Q: What does harmonic transition-state theory on rev-vdW-DF2 give for the reaction acac* → CH3C(CH)O* + CH3CO* on Al-terminated RuAl(100) (acac: acetylacetonate) (remark: this method missed its lab check on barriers)?
A: The log10 of the forward rate coefficient in s⁻¹ at 200 °C is 8.3, the log10 of the forward rate coefficient in s⁻¹ at 300 °C is 9.1, the log10 of the forward rate coefficient in s⁻¹ at 400 °C is 9.7 and the log10 of the reverse rate constant in s⁻¹ at 300 °C, per site at unit coverages is 10.8.

Task: estimate the harmonic transition-state theory on rev-vdW-DF2 result for the reaction CHNH2* → CHNH* + H* on N-terminated ε-TaN(10-11) (remark: this method missed its lab check on barriers).
Answer: log10 of the forward rate coefficient in s⁻¹ at 200 °C 6.3, log10 of the forward rate coefficient in s⁻¹ at 300 °C 7.4, log10 of the forward rate coefficient in s⁻¹ at 400 °C 8.2 and log10 of the reverse rate constant in s⁻¹ at 300 °C, per site at unit coverages -5.1

Task: estimate the harmonic transition-state theory on r2SCAN+rVV10//rev-vdW-DF2 result for the decomposition of adsorbed Mo(CH<sub>3</sub>C(CH<sub>2</sub>)(CH<sub>3</sub>)N) to an adsorbed Mo atom and adsorbed CH<sub>3</sub>C(CH<sub>2</sub>)(CH<sub>3</sub>)N on the Si-terminated (110) surface of Mo<sub>3</sub>Si (remark: the same calculation in rev-vdW-DF2 missed its lab check on barriers; the saddle has no imaginary mode on a rigid slab; an earlier saddle may be higher).
Answer: log10 of the forward rate coefficient in s⁻¹ at 200 °C 2.7, log10 of the forward rate coefficient in s⁻¹ at 300 °C 4.5, log10 of the forward rate coefficient in s⁻¹ at 400 °C 5.8 and log10 of the reverse rate constant in s⁻¹ at 300 °C, per site at unit coverages 6.8

Task: estimate the harmonic transition-state theory on r2SCAN+rVV10//rev-vdW-DF2 result for the reaction Ti(CH3CH(CH3)O)2(NH)* → Ti(CH3CH(CH3)O)2N* + H* on N/Ti-terminated TiN(100) (remark: the same calculation in rev-vdW-DF2 missed its lab check on barriers).
Answer: log10 of the forward rate coefficient in s⁻¹ at 200 °C 0.0, log10 of the forward rate coefficient in s⁻¹ at 300 °C 2.1, log10 of the forward rate coefficient in s⁻¹ at 400 °C 3.6 and log10 of the reverse rate constant in s⁻¹ at 300 °C, per site at unit coverages 6.7

Task: estimate the harmonic transition-state theory on RPBE//rev-vdW-DF2 result for BH<sub>3</sub>* + Cl* → BH<sub>2</sub>* + HCl* on Rh(111) (remark: probably too high; only an estimate, as no saddle converged).
Answer: common logarithm of the rate constant of the forward reaction in s⁻¹ per site, at 200 °C and unit coverages 2.5, common logarithm of the rate constant of the forward reaction in s⁻¹ per site, at 300 °C and unit coverages 4.8, common logarithm of the rate constant of the forward reaction in s⁻¹ per site, at 400 °C and unit coverages 6.5 and log10 of the reverse rate constant in s⁻¹ at 300 °C, per site at unit coverages 11.9

Q: What does harmonic transition-state theory on RPBE//rev-vdW-DF2 give for the reaction SiH3Cl* → SiH3* + Cl* on Si-terminated tetragonal MoSi2(112) (remark: the reactant is unbound in this method, so this means little)?
A: The log10 of the forward rate coefficient in s⁻¹ at 200 °C is 6.0, the log10 of the forward rate coefficient in s⁻¹ at 300 °C is 6.9 and the log10 of the forward rate coefficient in s⁻¹ at 400 °C is 7.6.

Task: estimate the harmonic transition-state theory on r2SCAN+rVV10//rev-vdW-DF2 result for the Ir(PF<sub>3</sub>)* ⟶ Ir* + PF<sub>3</sub>* dissociation on the mixed Al/Ir-terminated (110) facet of IrAl (remark: the same calculation in rev-vdW-DF2 missed its lab check on barriers; no saddle, as the path falls straight to the products).
Answer: log10 of the forward rate coefficient in s⁻¹ at 200 °C 0.0, log10 of the forward rate coefficient in s⁻¹ at 300 °C 2.2, log10 of the forward rate coefficient in s⁻¹ at 400 °C 3.6 and log10 of the reverse rate constant in s⁻¹ at 300 °C, per site at unit coverages 2.0

Q: What does harmonic transition-state theory on r2SCAN+rVV10//rev-vdW-DF2 give for the reaction CCCH2O* → CCCHO* + H* on Cu(111) (remark: the same calculation in rev-vdW-DF2 missed its lab check on barriers)?
A: The log10 of the forward rate coefficient in s⁻¹ at 200 °C is 3.4, the log10 of the forward rate coefficient in s⁻¹ at 300 °C is 5.2, the log10 of the forward rate coefficient in s⁻¹ at 400 °C is 6.4 and the log10 of the reverse rate constant in s⁻¹ at 300 °C, per site at unit coverages is 5.2.

Task: estimate the harmonic transition-state theory on optB88-vdW//rev-vdW-DF2 result for CH<sub>2</sub>CH(CH<sub>2</sub>)OH* → CH<sub>2</sub>C(CH<sub>2</sub>)OH* + H* on Ir(111) (remark: the same calculation in rev-vdW-DF2 missed its lab check on barriers).
Answer: log10 of the forward rate coefficient in s⁻¹ at 200 °C 8.4, log10 of the forward rate coefficient in s⁻¹ at 300 °C 9.4, log10 of the forward rate coefficient in s⁻¹ at 400 °C 10.0 and log10 of the reverse rate constant in s⁻¹ at 300 °C, per site at unit coverages 5.7

Task: estimate the harmonic transition-state theory on r2SCAN+rVV10//rev-vdW-DF2 result for the transfer of one CH<sub>3</sub>CH(CH<sub>2</sub>)CH<sub>3</sub> ligand from adsorbed Al(CH<sub>3</sub>CH(CH<sub>2</sub>)CH<sub>3</sub>)2(Me-amd) to the Al/Sc-terminated Al<sub>3</sub>Sc(111) surface to leave adsorbed Al(CH<sub>3</sub>CH(CH<sub>2</sub>)CH<sub>3</sub>)(Me-amd) (Me-amd: N,N'-dimethylacetamidinate) (remark: the same calculation in rev-vdW-DF2 missed its lab check on barriers).
Answer: log10 of the forward rate coefficient in s⁻¹ at 200 °C 4.9, log10 of the forward rate coefficient in s⁻¹ at 300 °C 6.2, log10 of the forward rate coefficient in s⁻¹ at 400 °C 7.1, log10 of the reverse rate constant in s⁻¹ at 300 °C, per site at unit coverages 0.6 and log₁₀ of the surface reaction probability per collision from the gas phase at 300 °C -1.4

Q: What does harmonic transition-state theory on RPBE//rev-vdW-DF2 give for the TiSi<sub>2</sub>(131) surface step CH<sub>3</sub>O(ad) → HCHO(ad) + H(ad) (Strukturbericht C54, Si/Ti-terminated, cell edges a < b < c) (remark: the surface itself rearranges; the barrier may be too low, as DFT didn't follow the whole path)?
A: The log10 of the forward rate coefficient in s⁻¹ at 200 °C is -5.8, the log10 of the forward rate coefficient in s⁻¹ at 300 °C is -2.8, the log10 of the forward rate coefficient in s⁻¹ at 400 °C is -0.7 and the log10 of the reverse rate constant in s⁻¹ at 300 °C, per site at unit coverages is 4.1.

Q: What does harmonic transition-state theory on RPBE//rev-vdW-DF2 give for ring cleavage of surface-bound cyclo[CCCH<sub>2</sub>CH<sub>2</sub>CCCH<sub>2</sub>CH] to give the open-chain species CCH<sub>2</sub>CH<sub>2</sub>CCCH<sub>2</sub>CHC* on Ru(0001)?
A: The log10 of the forward rate coefficient in s⁻¹ at 200 °C is 8.7, the log10 of the forward rate coefficient in s⁻¹ at 300 °C is 9.4, the log10 of the forward rate coefficient in s⁻¹ at 400 °C is 9.9 and the log10 of the reverse rate constant in s⁻¹ at 300 °C is -0.4.

Task: estimate the harmonic transition-state theory on optB88-vdW//rev-vdW-DF2 result for the reaction CH3N(CH3)CH2CHN(CH3)CH3* → CH3N(CH3)CH2CHN(CH2)CH3* + H* on Al/Co-terminated CoAl(110) (remark: the same calculation in rev-vdW-DF2 missed its lab check on barriers).
Answer: log10 of the forward rate coefficient in s⁻¹ at 200 °C 9.0, log10 of the forward rate coefficient in s⁻¹ at 300 °C 9.7, log10 of the forward rate coefficient in s⁻¹ at 400 °C 10.3 and log10 of the reverse rate constant in s⁻¹ at 300 °C, per site at unit coverages 4.5

Task: estimate the harmonic transition-state theory on RPBE//rev-vdW-DF2 result for HCOOH* → COOH* + H* on Mo(111).
Answer: log10 of the forward rate coefficient in s⁻¹ at 200 °C 9.5, log10 of the forward rate coefficient in s⁻¹ at 300 °C 10.1, log10 of the forward rate coefficient in s⁻¹ at 400 °C 10.5, log10 of the reverse rate constant in s⁻¹ at 300 °C, per site at unit coverages 5.8 and log₁₀ of the surface reaction probability per collision from the gas phase at 300 °C -0.1

Task: estimate the harmonic transition-state theory on RPBE//rev-vdW-DF2 result for the reaction cyclo[CCCHCHCH]* → CHCHCHCC* on Al-terminated θ-CuAl2(001) (remark: the surface itself rearranges).
Answer: log10 of the forward rate coefficient in s⁻¹ at 200 °C -4.2, log10 of the forward rate coefficient in s⁻¹ at 300 °C -1.1 and log10 of the forward rate coefficient in s⁻¹ at 400 °C 1.1

Task: estimate the harmonic transition-state theory on r2SCAN+rVV10//rev-vdW-DF2 result for Al(N(CH<sub>3</sub>)<sub>2</sub>)Cl* and Cl* formation from Al(N(CH<sub>3</sub>)<sub>2</sub>)Cl<sub>2</sub>* on the NiAl(110) surface terminated by aluminum and nickel (remark: the same calculation in rev-vdW-DF2 missed its lab check on barriers).
Answer: log10 of the forward rate coefficient in s⁻¹ at 200 °C 8.9, log10 of the forward rate coefficient in s⁻¹ at 300 °C 9.7, log10 of the forward rate coefficient in s⁻¹ at 400 °C 10.2, log10 of the reverse rate constant in s⁻¹ at 300 °C, per site at unit coverages 10.8 and log₁₀ of the surface reaction probability per collision from the gas phase at 300 °C 0.0